{"formula": "reconstructed amorphous SiO2 with free OH, plus 0.7 HF per nm²", "case": "recoil ejection of F from the surface, outward normal impulse on an outermost fluorine atom bound to 1 surface silicon atom, recoil energy 8.694 eV, one trajectory in a 1.45 nm² simulation cell at 0 K", "xc": "r2SCAN molecular dynamics", "remark": "a learned potential made the glass", "F restoring force (t = 5.97 fs) [eV/Å]": 4.81, "F restoring force (t = 13.03 fs) [eV/Å]": 3.85, "F restoring force (t = 21.64 fs) [eV/Å]": 2.30, "F restoring force (t = 30.64 fs) [eV/Å]": 1.20, "F restoring force (t = 42.64 fs) [eV/Å]": 0.60, "F restoring force (t = 54.64 fs) [eV/Å]": 0.29}
{"formula": "HfO2", "sg": "Pca21, no. 29", "case": "substitutional La on the Hf site complexed with substitutional Ta on the Hf site (La_{Hf}–Ta_{Hf}), charge -1, spin 1/2, about C1 symmetry, nucleus: La with 8 O at 2.21 to 2.89 Å, part of the defect, 3.57 Å from the atom with the most spin", "xc": "DD-PBE0 on HSE06 geometries", "remark": "hardly checked against measurements for such a metal; the electron may be partly the host's own; the isotropic part lacks core polarization", "isotropic hyperfine constant a_iso of ¹³⁹La [MHz]": -9.10, "anisotropic ¹³⁹La hyperfine coupling constant b (A∥ = a + 2b) [MHz]": 1.03}